Calculations on RbZn<sub>4</sub>P<sub>2</sub>As [P4/mmm, tetragonal] with PET-OMat-S (machine-learned potential) yield a frequency of the lowest Γ-point optical mode (negative values denote imaginary frequencies) of 38.84 cm-1.

With r2SCAN+D3(BJ), we obtain for CClF<sub>3</sub> [Cmc2<sub>1</sub>, orthorhombic] (at 2 GPa) a frequency of the lowest Γ-point optical mode (negative values denote imaginary frequencies) of 46.28 cm-1.

With r²SCAN, we obtain for ordered Mg<sub>0.5</sub>Zn<sub>0.5</sub>La [P4/mmm, tetragonal] a frequency of the lowest Γ-point optical mode (negative values denote imaginary frequencies) of 82.61 cm-1.

With LDA, we obtain for GaSbSSe<sub>2</sub> [P3m1, trigonal] a frequency of the lowest Γ-point optical mode (negative values denote imaginary frequencies) of 25.02 cm-1.

With HSE, we obtain for Cr<sub>2</sub>Pd [P4/nmm, tetragonal] (at 2 GPa) a frequency of the lowest Γ-point optical mode (negative values denote imaginary frequencies) of 100.0 cm-1.

With MACE-MPA-0 (machine-learned potential), we obtain for InGa<sub>6</sub>P<sub>7</sub> [R3m, rhombohedral] (-2% biaxial strain in the (0001) plane) a frequency of the lowest Γ-point optical mode (negative values denote imaginary frequencies) of 37.64 cm-1.

With GGA-PBEsol, we obtain for open-framework Si (Si24) [Cmcm, orthorhombic] (+1% biaxial strain in the (010) plane, other dimensions held) a frequency of the lowest Γ-point optical mode (negative values denote imaginary frequencies) of 58.10 cm-1.

Calculations on Cd4SnGeO8 [C2/m] (+1% biaxial strain in the (010) plane) with HSE yield a frequency of the lowest Γ-point optical mode (negative values denote imaginary frequencies) of 61.50 cm-1.